We ran r2SCAN+U on CrWCl₆ (P2/m) and found that its density is 2.68 g/cm³ and its energy above competing phases is 52 meV/atom.